Simulation summary

gas-phase dissociative electron attachment e⁻ + GaF3(SMe2) → GaF2(SMe2)⁻ (as loosely held pieces) + F | B2GP-PLYP-D3(BJ)//ωB97X-D3(BJ) (remark: not checked against measurements) | thermodynamic threshold energy at 0 K: 3.24 eV
dissociative electron attachment to gas-phase AlH3(NH3) yielding H⁻ and AlH2(NH3) | B2GP-PLYP-D3(BJ)//ωB97X-D3(BJ) (remark: not checked against measurements) | thermodynamic threshold energy at 0 K: 3.17 eV
reaction RuH2Cl2(g) + e⁻ → RuH2Cl⁺(g, rearranged) + Cl⁻(g) + e⁻ | CCSD(T)//ωB97X-D3(BJ) (remark: not checked against measurements; a ground state's spin is unsure) | thermodynamic threshold energy at 0 K: 8.45 eV
the gas-phase dissociative electron attachment e⁻ + GaMe2(iBu) → GaMe(iBu)⁻ + CH3 | PBE0-D3(BJ)//ωB97X-D3(BJ) (remark: not checked against measurements) | thermodynamic threshold energy at 0 K: 2.14 eV
the gas-phase dissociative electron attachment e⁻ + SrF → Sr + F⁻ | PBE0-D3(BJ)//ωB97X-D3(BJ) (remark: not checked against measurements) | thermodynamic threshold energy at 0 K: 2.31 eV
dissociative electron ionisation of an isolated CoH2 molecule giving neutral CoH, H⁺ and 2 outgoing electrons | r2SCAN-D4//ωB97X-D3(BJ) (remark: not checked against measurements) | thermodynamic threshold energy at 0 K: 15.87 eV
gas-phase dissociative ionization e⁻ + nPrNH2 → NH2CH2CH2 + CH3⁺ + 2 e⁻, parent molecule: propylamine | r2SCAN-D4//ωB97X-D3(BJ) | thermodynamic threshold energy at 0 K: 13.56 eV
dissociative electron attachment to gas-phase BiOF yielding O⁻ and BiF | r2SCAN-D4//ωB97X-D3(BJ) (remark: not checked against measurements) | thermodynamic threshold energy at 0 K: 2.18 eV
gas-phase dissociative electron attachment e⁻ + MoCp2(NH2) → MoCp(NH2)⁻ + Cp | r2SCAN-D4//ωB97X-D3(BJ) (remark: not checked against measurements) | thermodynamic threshold energy at 0 K: 3.01 eV
electron-impact cracking of CFBrI2 gas to CBrI2⁺ + F + 2e⁻ | PBE0-D3(BJ)//ωB97X-D3(BJ) | thermodynamic threshold energy at 0 K: 11.73 eV
gas-phase dissociative electron attachment e⁻ + SnMe2Br2 → SnMeBr2 + CH3⁻ | CCSD(T)//ωB97X-D3(BJ) (remark: not checked against measurements) | thermodynamic threshold energy at 0 K: 2.84 eV
electron-impact cracking of As(O)H2 gas to AsH2⁺ + O + 2e⁻ | ωB97M-V//ωB97X-D3(BJ) (remark: not checked against measurements) | thermodynamic threshold energy at 0 K: 12.57 eV
the gas-phase dissociative ionization e⁻ + SiF(OH)3 → SiF(OH)2 + OH⁺ + 2 e⁻ | PBE0-D3(BJ)//ωB97X-D3(BJ) (remark: not checked against measurements) | thermodynamic threshold energy at 0 K: 18.59 eV
gas-phase ion-pair dissociation e⁻ + WF4Cl → WF4⁺ + Cl⁻ + e⁻ | B2GP-PLYP-D3(BJ)//ωB97X-D3(BJ) (remark: not checked against measurements) | thermodynamic threshold energy at 0 K: 8.71 eV
the gas-phase dissociative ionization e⁻ + RhCp(CO)(OH2) → RhCp(OH2)⁺ + CO + 2 e⁻ | r2SCAN-D4//ωB97X-D3(BJ) (remark: not checked against measurements) | thermodynamic threshold energy at 0 K: 8.29 eV
NbO⁻ formation through loss of neutral OH in DEA to gaseous NbO(OH) | B2GP-PLYP-D3(BJ)//ωB97X-D3(BJ) (remark: not checked against measurements; spin-contaminated) | thermodynamic threshold energy at 0 K: 3.66 eV